Crystal	Symmetry	System	Functional	Remark	Result
zinc-blende CdSe	F-43m	-1% uniaxial strain along [110]	DFT (PBE)	-	energy relative to the unstrained cell 0.396 meV/atom; uniaxial stress, positive in tension -0.419 GPa
RuIrCo$_2$ intermetallic	C2/m, monoclinic	-	DFT (r2SCAN)	doubtful: it includes the strain energy of another functional's geometry	formation energy 0.12 eV per atom
scandium palladium carbide ScPdC$_2$	P4/nmm, tetragonal	-	DFT (r2SCAN)	-	density of states within about 0.2 eV of the Fermi level 0.367 states/eV per atom
Co$_3$Pd$_3$In$_2$Bi$_2$ intermetallic	Pmm2, orthorhombic	-	DFT (r2SCAN)	-	density of states within about 0.2 eV of the Fermi level 0.565 states/eV per atom; spin polarisation near the Fermi level -16.64 %; largest spin moment on one atom 1.737 μB
ordered Ta$_{0.5}$Nb$_{0.5}$Ru	P4/mmm, tetragonal	+0.8% biaxial strain in the (001) plane	optB88-vdW	doubtful	energy relative to the unstrained cell 1.994 meV/atom
magnesium tin oxide MgSnO$_2$	P2$_1$/m, monoclinic	-1% uniaxial strain along [010]	DFT (PBEsol)	-	lattice constant a 4.985 Å; lattice constant b 3.473 Å; lattice constant c 7.477 Å; density 4.605 g/cm³; mean distance to the nearest neighbour 2.037 Å; shortest distance from Mg to its first shell of neighbours 1.995 Å
tungsten molybdenum silicide W$_2$MoSi$_6$	C222, orthorhombic	-	DFT (PBE)	-	lattice constant a 4.612 Å; lattice constant b 7.997 Å; lattice constant c 6.632 Å; density 8.583 g/cm³; mean distance to the nearest neighbour 2.572 Å; shortest distance from Si to its first shell of neighbours 2.566 Å
FeCoPtNi	Pmmm	at 4.5 GPa	DFT (PBE)	-	density of states within about 0.2 eV of the Fermi level 0.667 states/eV per atom; spin polarisation near the Fermi level -49.71 %; largest spin moment on one atom 2.864 μB
magnesium scandium tantalum oxide Mg$_2$ScTaO$_6$	Pmm2, orthorhombic	-	DFT (PBE)	doubtful	hole mass (harmonic mean over directions) 2.590 m_e
vacancy-ordered double perovskite Rb$_2$SnBr$_6$	-	-2.25% biaxial strain in the (001) plane, other dimensions held	CHGNet 0.3.0+D3(BJ) (machine-learned potential)	-	energy relative to the unstrained cell 3.300 meV/atom; mean in-plane stress, positive in tension -0.731 GPa
Zn3SeTe2	P3m1	-	Stillinger-Weber (force field)	-	lowest optical phonon at the zone centre (negative if imaginary) 29.77 cm⁻¹
Ge3 S2 Te1	I4/mmm, tetragonal	-	DFT-LDA	-	volume 21.0 Å³ per atom